GGA-PBEsol run on MgCu3O4 in Pm finished: computed band-gap energy = 0.00 eV
GGA-PBE run on trigonal ordered ReS1.25Se0.75 in P3m1, no. 156 (remark: doubtful: it includes the strain energy of another functional's geometry) finished: heat of formation = -0.16 eV atom⁻¹
PET-MAD-S 1.6 (machine-learned potential) run on orthorhombic Ti3NiSi4 in Pmc21, no. 26, (001) in-plane biaxial strain of -1% finished: E_strain = 2.081 meV per atom, half-trace of the in-plane stress tensor (compression negative) = -2.368 GPa
LDA run on monoclinic ordered Sn0.5Ge0.5S0.25Se0.75 in Pm, no. 6, pressurized to 4 GPa (remark: doubtful: the gap is so narrow that the bands may be crossed or inverted) finished: computed smallest direct gap = 0.679 eV
SevenNet-l3i5 (machine-learned potential) run on rhombohedral ordered ZnSn0.5Ge0.5O3 in R3, no. 146, (0001) in-plane biaxial strain of -3% finished: volume = 10.5 Å3/atom
RPBE run on CaF2-type nickel disilicide, pressurized to 4.5 GPa finished: D(E) averaged from about 0.2 eV below to about 0.2 eV above EF = 0.295 states/eV per atom, Fermi-surface average of vF = 6.724 10⁵ m/s
LAK run on RuIrGeSi in P4mm finished: heat of formation = -0.24 eV atom⁻¹
GFN1-xTB (tight binding) run on hexagonal gallium nitride in P63/mmc, no. 194, initialized in the P63/mmc phase finished: total energy per atom referenced to the wurtzite (B4) structure = 201.6 meV per atom
LDA run on trigonal ordered Nb0.5Ta1.5CrC3 in P3, no. 143 (remark: doubtful: it includes the strain energy of another functional's geometry) finished: heat of formation = 0.05 eV atom⁻¹
LAK run on orthorhombic ordered Si0.5Ge0.5 in Pmma, no. 51 finished: volume = 22.1 Å3/atom
AM05 run on tetragonal Mn5Pt3Ni2 in P4/mmm, no. 123 finished: magnetic moment per atom = 2.13 μ_B/atom
LDA run on lead(II) sulfide, free-standing 2D crystal finished: frequency of the lowest Γ-point optical mode (negative values denote imaginary frequencies) = 39.27 cm^-1
LDA run on ZnPb3 in Fm-3m finished: volume = 26.3 Å3/atom
GGA-PBE run on trigonal TiW2NbS8 in P3m1, no. 156, (0001) in-plane biaxial strain of -1% finished: computed band-gap energy = 0.00 eV
GGA-PBEsol run on hexagonal LuGaO3 in P63cm, no. 185 finished: Voigt–Reuss–Hill shear modulus = 81.87 GPa, Hill Young's modulus EH = 212.9 GPa, C11 = 247.7 GPa, C12 = 117.2 GPa, C13 = 140.7 GPa, C33 = 328.0 GPa
r²SCAN run on tetragonal Pb3Mo2O7 in I4/mmm, no. 139 finished: density ρ = 9.300 g/cc, avg. NN distance rNN = 2.135 Å, a-axis lattice constant = 3.982 Å, cell parameter along the c axis = 20.84 Å, mean bond length between the Mo site and its 6 nearest neighbours = 1.996 Å